Simulation summary

amorphous Ga-Zn oxide (Ga:Zn = 1:2), Zn atom (bonded to 4 O; 3.48 Å from the defect) at an O vacancy with one H 2.6 Å away (charge -1; as H on metal; the missing O was bonded to 4 Zn; the metals nearest to the vacant site are Zn at 1.5 Å, Zn at 1.6 Å, Zn at 1.8 Å, Zn at 2.1 Å and Zn at 3.5 Å); DFT-r2SCAN (remark: not checked against measurements; a learned potential made the glass; metals trap two of the electrons, and in HSE06 such forms are almost never as stable as charge +1; without the cell's charged background, about 0.2 eV higher per unit of positive charge; with the core hole its sign may differ); initial-state zinc 1s core-electron binding energy minus its mean value in the film without defects -0.25 eV; initial-state Zn 1s core-level shift (CLS) from the same atom's binding energy in the pristine structure -0.15 eV